At the r2SCAN shifted to the HSE06 gap level, orthorhombic KAlB14 (Imma) shows a threshold energy for direct absorption of 1 per micrometer of 3.22 eV, a theoretical excess of the optical onset over the energy gap of 0.45 eV, a threshold energy for direct absorption of 10 per micrometer of 3.49 eV, a linear absorption coefficient (direct transitions, 589 nm) of 0.00 per μm and a photovoltaic efficiency limit of a 0.5 μm film from direct optical transitions of 2.5 %.
At the r2SCAN+U shifted to the HSE06 gap level, trigonal RbBiCoF6 (P3) shows a threshold energy for direct absorption of 1 per micrometer of 4.99 eV, a theoretical excess of the optical onset over the energy gap of 0.21 eV, a threshold energy for direct absorption of 10 per micrometer of 6.41 eV, a linear absorption coefficient (direct transitions, 589 nm) of 0.00 per μm and a photovoltaic efficiency limit of a 0.5 μm film from direct optical transitions of 0.0 %.
According to r2SCAN+rVV10 shifted to the HSE06 gap, C8H12O2 (P21/c) has a threshold energy for direct absorption of 1 per micrometer of 6.86 eV, a theoretical excess of the optical onset over the energy gap of 0.98 eV, a threshold energy for direct absorption of 10 per micrometer of 8.34 eV, a linear absorption coefficient (direct transitions, 589 nm) of 0.00 per μm and a photovoltaic efficiency limit of a 0.5 μm film from direct optical transitions of 0.0 %.
According to r2SCAN+rVV10 shifted to the HSE06 gap, monoclinic C9H6BrNO (P21/c) has a threshold energy for direct absorption of 1 per micrometer of 3.95 eV, a theoretical excess of the optical onset over the energy gap of 0.00 eV, a threshold energy for direct absorption of 10 per micrometer of 3.95 eV, a linear absorption coefficient (direct transitions, 589 nm) of 0.00 per μm and a photovoltaic efficiency limit of a 0.5 μm film from direct optical transitions of 0.0 %.
At the r2SCAN shifted to the HSE06 gap level, wurtz-stannite Li2CdSnS4 shows a threshold energy for direct absorption of 1 per micrometer of 3.11 eV, a theoretical excess of the optical onset over the energy gap of 0.04 eV, a threshold energy for direct absorption of 10 per micrometer of 3.84 eV, a linear absorption coefficient (direct transitions, 589 nm) of 0.00 per μm and a photovoltaic efficiency limit of a 0.5 μm film from direct optical transitions of 3.4 %.
According to r2SCAN+rVV10 shifted to the HSE06 gap, monoclinic Rb2SiS4 (C2/m) has a threshold energy for direct absorption of 1 per micrometer of 4.04 eV, a theoretical excess of the optical onset over the energy gap of 0.44 eV, a threshold energy for direct absorption of 10 per micrometer of 4.22 eV, a linear absorption coefficient (direct transitions, 589 nm) of 0.00 per μm and a photovoltaic efficiency limit of a 0.5 μm film from direct optical transitions of 0.1 %.
According to r2SCAN+U+rVV10 shifted to the HSE06 gap, NiAu2F8 (C2) has a threshold energy for direct absorption of 1 per micrometer of 4.02 eV, a theoretical excess of the optical onset over the energy gap of 0.11 eV, a threshold energy for direct absorption of 10 per micrometer of 4.64 eV, a linear absorption coefficient (direct transitions, 589 nm) of 0.00 per μm and a photovoltaic efficiency limit of a 0.5 μm film from direct optical transitions of 0.0 %.
According to r2SCAN shifted to the HSE06 gap + spin-orbit coupling, monoclinic InIrF6 (C2/m) has a threshold energy for direct absorption of 1 per micrometer of 3.49 eV, a theoretical excess of the optical onset over the energy gap of 0.20 eV, a threshold energy for direct absorption of 10 per micrometer of 4.58 eV, a linear absorption coefficient (direct transitions, 589 nm) of 0.00 per μm and a photovoltaic efficiency limit of a 0.5 μm film from direct optical transitions of 1.4 %.
According to r2SCAN+rVV10 shifted to the HSE06 gap, orthorhombic C4H4Li2O6 (C2221) has a threshold energy for direct absorption of 1 per micrometer of 6.28 eV, a theoretical excess of the optical onset over the energy gap of 0.04 eV, a threshold energy for direct absorption of 10 per micrometer of 7.41 eV, a linear absorption coefficient (direct transitions, 589 nm) of 0.00 per μm and a photovoltaic efficiency limit of a 0.5 μm film from direct optical transitions of 0.0 %.
According to r2SCAN+U shifted to the HSE06 gap, orthorhombic ZnFeAlO4 (Imma) has a threshold energy for direct absorption of 1 per micrometer of 3.43 eV, a theoretical excess of the optical onset over the energy gap of 0.42 eV, a threshold energy for direct absorption of 10 per micrometer of 4.66 eV, a linear absorption coefficient (direct transitions, 589 nm) of 0.00 per μm and a photovoltaic efficiency limit of a 0.5 μm film from direct optical transitions of 1.1 %.
According to r2SCAN shifted to the HSE06 gap, rhombohedral ThPa2O7 (R-3m) has a threshold energy for direct absorption of 1 per micrometer of 4.69 eV, a theoretical excess of the optical onset over the energy gap of 0.08 eV, a threshold energy for direct absorption of 10 per micrometer of 4.72 eV, a linear absorption coefficient (direct transitions, 589 nm) of 0.00 per μm and a photovoltaic efficiency limit of a 0.5 μm film from direct optical transitions of 0.0 %.
According to r2SCAN+rVV10 shifted to the HSE06 gap, C15H17F2NO2 (P21) has a threshold energy for direct absorption of 1 per micrometer of 3.77 eV, a theoretical excess of the optical onset over the energy gap of 0.01 eV, a threshold energy for direct absorption of 10 per micrometer of 4.02 eV, a linear absorption coefficient (direct transitions, 589 nm) of 0.00 per μm and a photovoltaic efficiency limit of a 0.5 μm film from direct optical transitions of 0.3 %.
At the r2SCAN shifted to the HSE06 gap level, RbNa(BF4)2 (R-3m) shows a threshold energy for direct absorption of 1 per micrometer of 11.07 eV, a theoretical excess of the optical onset over the energy gap of 0.53 eV, a threshold energy for direct absorption of 10 per micrometer of 11.60 eV, a linear absorption coefficient (direct transitions, 589 nm) of 0.00 per μm and a photovoltaic efficiency limit of a 0.5 μm film from direct optical transitions of 0.0 %.
At the r2SCAN shifted to the HSE06 gap level, tetragonal LiZnAsS4 (I-4) shows a threshold energy for direct absorption of 1 per micrometer of 3.50 eV, a theoretical excess of the optical onset over the energy gap of 0.38 eV, a threshold energy for direct absorption of 10 per micrometer of 3.68 eV, a linear absorption coefficient (direct transitions, 589 nm) of 0.00 per μm and a photovoltaic efficiency limit of a 0.5 μm film from direct optical transitions of 1.2 %.
According to r2SCAN shifted to the HSE06 gap, monoclinic Sn(SO3)2 (P21/c) has a threshold energy for direct absorption of 1 per micrometer of 4.85 eV, a theoretical excess of the optical onset over the energy gap of 0.47 eV, a threshold energy for direct absorption of 10 per micrometer of 5.26 eV, a linear absorption coefficient (direct transitions, 589 nm) of 0.00 per μm and a photovoltaic efficiency limit of a 0.5 μm film from direct optical transitions of 0.0 %.
At the r2SCAN shifted to the HSE06 gap level, CaSeO3 (Pnma) shows a threshold energy for direct absorption of 1 per micrometer of 5.96 eV, a theoretical excess of the optical onset over the energy gap of 0.31 eV, a threshold energy for direct absorption of 10 per micrometer of 6.11 eV, a linear absorption coefficient (direct transitions, 589 nm) of 0.00 per μm and a photovoltaic efficiency limit of a 0.5 μm film from direct optical transitions of 0.0 %.